Simulation summary

Q: What does optB88-vdW give for NbMoWPt2Si6 (Cm)?
A: The density of states within about 0.4 eV of the Fermi level is 0.475 states/eV per atom.

Q: What does DFT (r2SCAN) give for ordered Zr0.625Ti0.375N (Cmm2)?
A: The density of states within about 0.4 eV of the Fermi level is 0.378 states/eV per atom.

Task: estimate the BLYP result for LaPd4Al (Cmmm).
Answer: density of states within about 0.4 eV of the Fermi level 0.359 states/eV per atom

Task: estimate the DFT (r2SCAN) result for Co5Pt3Pd2 (P4/mmm).
Answer: density of states within about 0.4 eV of the Fermi level 0.854 states/eV per atom, spin polarisation near the Fermi level -66.88 % and largest spin moment on one atom 2.116 μB

Q: What does DFT (PBEsol) give for a Ru substitutional on Ir (Ru_Ir) in SrIr2Ge2 (I4/mmm) (sublattice concentration 1/10)?
A: The density of states within about 0.4 eV of the Fermi level is 0.305 states/eV per atom.

Task: estimate the DFT (PBEsol) result for a N substitutional on O (N_O) (site 2 of 3) in Ti8CO4 (P-4m2) (sublattice concentration 1/8).
Answer: density of states within about 0.4 eV of the Fermi level 0.649 states/eV per atom

Task: estimate the DFT (PBEsol) result for In3GaPSb3 (R3m).
Answer: density of states within about 0.4 eV of the Fermi level 0.067 states/eV per atom

Q: What does DFT (PBEsol) give for a neutral Ni vacancy in MnRh4NiGa2 (P4/mmm) (32-atom cell)?
A: The density of states within about 0.4 eV of the Fermi level is 0.816 states/eV per atom, the spin polarisation near the Fermi level is 15.36 %, the net spin moment of the cell is 20.51 μB and the largest spin moment on one atom is 3.365 μB.

Q: What does r2SCAN+SOC give for an Ir substitutional on Pt (Ir_Pt) in L10 CoPt (x_Ir = 6.25%)?
A: The density of states within about 0.4 eV of the Fermi level is 0.874 states/eV per atom, the net spin moment of the cell is 38.52 μB, the largest spin moment on one atom is 2.104 μB and the largest orbital moment on one atom, in size is 0.101 μB.

Q: What does BEEF-vdW give for MnNiSn4 (I422)?
A: The density of states within about 0.4 eV of the Fermi level is 0.633 states/eV per atom, the spin polarisation near the Fermi level is -22.08 % and the largest spin moment on one atom is 2.851 μB.

Q: What does rVV10 give for a Sn substitutional on Te (Sn_Te) in 1T-niobium ditelluride (P-3m1) (x_Sn = 5.56%) (remark: doubtful: the cells may differ in a second way, such as a distortion that only some of them made, so their differences needn't come from the stated change)?
A: The density of states within about 0.4 eV of the Fermi level is 0.541 states/eV per atom.

Q: What does DFT (PBEsol) give for nickel(II) sulfide (P42/mmc)?
A: The density of states within about 0.4 eV of the Fermi level is 0.598 states/eV per atom.

Q: What does DFT (PBEsol) give for Ge substituting for Si in TiTa2Si2 (P4/mbm) (1 in 12)?
A: The density of states within about 0.4 eV of the Fermi level is 0.363 states/eV per atom.

Task: estimate the LAK result for Mg2ZrPb (P4/mmm).
Answer: density of states within about 0.4 eV of the Fermi level 0.423 states/eV per atom

Task: estimate the r2SCAN+SOC result for a neutral B interstitial (B_i) in V2Pt3 (I4/mmm) (25 atoms per supercell).
Answer: density of states within about 0.4 eV of the Fermi level 0.743 states/eV per atom

Q: What does BEEF-vdW give for a neutral S vacancy defect (Vac_S) (site 2 of 2) in NiAgS4 (P2/c) (24 atoms per supercell)?
A: The density of states within about 0.4 eV of the Fermi level is 0.491 states/eV per atom.

Task: estimate the HSE12 result for a neutral Ta vacancy in Ta2Mn (I4/mmm) (27-atom cell).
Answer: density of states within about 0.4 eV of the Fermi level 0.455 states/eV per atom

Task: estimate the MS1 result for A15 trichromium silicide.
Answer: density of states within about 0.4 eV of the Fermi level 0.640 states/eV per atom

Task: estimate the DFT-LDA result for P substituting for Se (site 3 of 3) in Y6AuSe5 (C2/m) (20% P).
Answer: density of states within about 0.4 eV of the Fermi level 0.434 states/eV per atom

Task: estimate the DFT (r2SCAN) result for TaVW4Mo2 (P-4m2).
Answer: density of states within about 0.4 eV of the Fermi level 0.429 states/eV per atom

Q: What does DFT (r2SCAN) give for an Au substitutional on Co (Au_Co) (13-fold site) in ScTi2Co3 (P4/mmm) (sublattice concentration 1/12)?
A: The density of states within about 0.4 eV of the Fermi level is 0.538 states/eV per atom, the spin polarisation near the Fermi level is 48.34 %, the net spin moment of the cell is 8.95 μB and the largest spin moment on one atom is 1.455 μB.

Q: What does DFT (PBEsol) give for a Hf substitutional on Nb (Hf_Nb) (site 1 of 2) in TaNb2WCo12 (P3m1) (sublattice concentration 1/6)?
A: The density of states within about 0.4 eV of the Fermi level is 1.026 states/eV per atom.

Q: What does hybrid DFT (HSE06) give for a neutral W vacancy in W2Ir9Ni (P4/mmm) (48-atom cell)?
A: The density of states within about 0.4 eV of the Fermi level is 0.548 states/eV per atom.

Task: estimate the DFT (r2SCAN) result for a neutral Si vacancy defect (Vac_Si) (site 3 of 5) in SnSi5C4Ge2 (Pm) (24 atoms per supercell).
Answer: density of states within about 0.4 eV of the Fermi level 0.122 states/eV per atom

Q: What does r2SCAN+D3(BJ)+SOC give for a neutral W vacancy defect (Vac_W) in A15 W3Si (32 atoms per supercell)?
A: The density of states within about 0.4 eV of the Fermi level is 0.422 states/eV per atom.

Task: estimate the r2SCAN-L result for a Ta substitutional on vanadium (Ta_V) (site 2 of 2) in V4InC2Sb (P-6m2) (sublattice concentration 1/16).
Answer: density of states within about 0.4 eV of the Fermi level 0.772 states/eV per atom

Q: What does hybrid DFT (HSE06) give for a neutral Sc vacancy in MgSc3O (Pm-3m) (40-atom cell)?
A: The density of states within about 0.4 eV of the Fermi level is 0.446 states/eV per atom.

Q: What does DFT-LDA give for HfCoSi (Pnma)?
A: The density of states within about 0.4 eV of the Fermi level is 0.693 states/eV per atom.

Task: estimate the DFT-LDA result for an ultrathin sheet of MnAsS4.
Answer: density of states within about 0.4 eV of the Fermi level 0.307 states/eV per atom, spin polarisation near the Fermi level -44.77 % and largest spin moment on one atom 2.372 μB

Q: What does DFT (r2SCAN) give for a neutral Pt vacancy in Ba2Pt6GaAs (R-3m) (30-atom cell)?
A: The density of states within about 0.4 eV of the Fermi level is 0.331 states/eV per atom.

Task: estimate the DFT (PBEsol) result for a Fe substitutional on Ni (Fe_Ni) in RhCo3Ni2Al6 (Fmmm) (sublattice concentration 1/4).
Answer: density of states within about 0.4 eV of the Fermi level 0.476 states/eV per atom, net spin moment of the cell 0.000 μB and largest spin moment on one atom 0.000 μB

Task: estimate the HSE03 result for an Au substitutional on Ag (Au_Ag) (13-fold site) in Ag4CuIn (P4/mmm) (sublattice concentration 1/16).
Answer: density of states within about 0.4 eV of the Fermi level 0.261 states/eV per atom